NH2/NH-terminated β-Si3N4(0001) (6.0 and 6.0 nm⁻², respectively), etch step (*N)2SiF2 + Cl2(g) → (*N)SiClF2 + *NCl (Cl2 breaking the Si-N back bond; once the site has reacted with 1 HF; the site also has a dative bond to *NH2), cell area 1.50 nm² by RPBE//r2SCAN+rVV10 (remark: r2SCAN+rVV10 missed its lab check on barriers; a higher saddle may lie on the way; a lower path may exist) => intrinsic barrier from the adsorbed state 1.89 eV, relative energy of the transition state, with the separated reactants as zero 1.96 eV
α-cristobalite SiO2(101) slab with 4.9 single Si–OH groups per square nanometer of surface, reaction O-SiH2(NEt2)* + H2O → O-SiH(NEt2)(OH)* + H2 (co-reactant's ligand exchange; following O-H* + SiH2(NEt2)2 → O-SiH2(NEt2)* + HNEt2; the grafted Si is bonded to one O of the surface), simulation cell of area 1.63 nm² by HSE06-D3(BJ)//r2SCAN+rVV10 (remark: r2SCAN+rVV10 missed its lab check on barriers; a higher saddle may lie on the way) => barrier height ΔE‡ referenced to the adsorbed reactant state 1.59 eV, energy of the activated complex with the isolated reactants taken as zero 0.87 eV, backward activation energy from the adsorbed product complex 1.43 eV
Ge(111) surface with H termination, reaction GeCl2(g) + H* → GeHCl2* (insertion in a surface bond) at a surface Ge atom, surface supercell of 1.25 nm² by HSE06-D3(BJ)//r2SCAN+rVV10 (remark: not checked against measurements) => forward reaction barrier from the adsorbed state 1.06 eV, ΔE‡ measured from the infinitely separated reactants 0.39 eV, reverse barrier 1.72 eV, overall energy barrier (largest rise from any state to a later one) 1.06 eV
Si(110), with one H on each top Si atom, etch step Br2(g) → Br (held as an anion, near the surface but with no covalent bond to it) + Br (on a further Si and its neighbour Si), with the surface's Si-Si parted (the first reaction of Br2 near the Si-Si chain bond of (*Si)(*SiH)2SiBr), 1.25 nm² cell by RPBE//r2SCAN+rVV10 (remark: r2SCAN+rVV10 missed its lab check on barriers; a lower path may exist; another bond may react more easily) => ΔE‡ relative to the adsorbed reactants 0.91 eV, transition-state energy minus the sum of the isolated reactant energies 0.90 eV, reverse barrier -0.11 eV, overall energy barrier (largest rise from any state to a later one) 1.01 eV